Calculations on Sc5HfIn6 (Immm) with DFT-r2SCAN yield an enthalpy of formation of -0.49 eV atom⁻¹.
In the lab, PbTiO3 (macedonite, P4mm) shows a formation enthalpy of -1198.7 kJ/mol (298.15 K). Calculations on PbTiO3 (R-3) with DFT-r2SCAN yield an enthalpy of formation of -2.52 eV atom⁻¹.
With DFT-r2SCAN, we obtain for Ti4Ni2Al5 (P2/m) an enthalpy of formation of -0.44 eV atom⁻¹.
Calculations on Rh3In (I4/mmm) with DFT-r2SCAN yield an enthalpy of formation of -0.21 eV atom⁻¹.